{"compound": "CaPbSe2", "space_group": "P4/mmm", "method": "r2SCAN+rVV10", "magnetization M [Bohr magnetons per atom]": 0.0}
{"compound": "monoclinic Mn3GeO8", "space_group": "C2/m", "method": "HSE06", "magnetization M [Bohr magnetons per atom]": 0.0}
{"compound": "Pa3Tc2PdSn3", "space_group": "P-62m", "method": "r²SCAN", "magnetization M [Bohr magnetons per atom]": 0.0}
{"compound": "hexagonal ordered W0.5Mo0.5Te2", "space_group": "P-6m2", "method": "HSE06", "magnetization M [Bohr magnetons per atom]": 0.0}
{"compound": "tetragonal InVNb2Sc2", "space_group": "P4/mmm", "method": "PBEsol", "magnetization M [Bohr magnetons per atom]": 0.0}
{"compound": "orthorhombic TiMnO4", "space_group": "Cmmm", "method": "r²SCAN", "magnetization M [Bohr magnetons per atom]": 0.0}
{"compound": "tetragonal SnMg2GeN4", "space_group": "I-4", "method": "r²SCAN", "magnetization M [Bohr magnetons per atom]": 0.0}
{"compound": "hexagonal AlZnY", "space_group": "P6_3/mmc", "method": "r²SCAN", "magnetization M [Bohr magnetons per atom]": 0.0}
{"compound": "cubic W3NbC3", "space_group": "Pm-3m", "method": "PBEsol", "magnetization M [Bohr magnetons per atom]": 0.0}
{"compound": "Pt2SnSiSe2", "space_group": "R3", "method": "r2SCAN+rVV10", "magnetization M [Bohr magnetons per atom]": 0.0}
{"compound": "tetragonal ZrCu2O4", "space_group": "I4_1/a", "method": "r2SCAN+U", "magnetization M [Bohr magnetons per atom]": 0.0}
{"compound": "Li3MgB6C6", "space_group": "P312", "method": "r²SCAN", "magnetization M [Bohr magnetons per atom]": 0.0}
{"compound": "monoclinic Pt2SrGe2", "space_group": "P2_1/c", "method": "r²SCAN", "magnetization M [Bohr magnetons per atom]": 0.0}
{"compound": "orthorhombic InKSb4", "space_group": "Fdd2", "method": "r²SCAN", "magnetization M [Bohr magnetons per atom]": 0.0}
{"compound": "orthorhombic Mn7Ba3O10", "space_group": "Cmcm", "method": "r2SCAN+U", "magnetization M [Bohr magnetons per atom]": 0.0}
{"compound": "NiMnO3", "space_group": "Pnma", "method": "r2SCAN+U", "magnetization M [Bohr magnetons per atom]": 0.0, "experiment": "NiMnO3 (R-3): saturation moment per atom = 0.088 μB (298 K, room temperature, not ground state)"}
{"compound": "orthorhombic ordered Mg0.2Zn0.8S", "space_group": "Imm2", "method": "r2SCAN+rVV10", "magnetization M [Bohr magnetons per atom]": 0.0}
{"compound": "monoclinic sodium ditungstate", "space_group": "C2", "method": "r2SCANh", "magnetization M [Bohr magnetons per atom]": 0.0}
{"compound": "tetragonal TlRh2Zr2Li2Sb", "space_group": "P-4m2", "method": "r²SCAN", "magnetization M [Bohr magnetons per atom]": 0.0}
{"compound": "trigonal Mn2AgLaBa3O9", "space_group": "P321", "method": "r²SCAN", "magnetization M [Bohr magnetons per atom]": 0.0}
{"compound": "orthorhombic InSeO3Br", "space_group": "Pnma", "method": "r²SCAN", "magnetization M [Bohr magnetons per atom]": 0.0}
{"compound": "Co3Mn7O11", "space_group": "Pm", "method": "r2SCAN+U", "remark": "the magnetic order is undecided", "magnetization M [Bohr magnetons per atom]": 0.3}
{"compound": "tetragonal InCsTe2", "space_group": "I4/mcm", "method": "r2SCAN+rVV10", "magnetization M [Bohr magnetons per atom]": 0.0}
{"compound": "PbIn2O4", "space_group": "Pnma", "method": "r²SCAN", "magnetization M [Bohr magnetons per atom]": 0.0}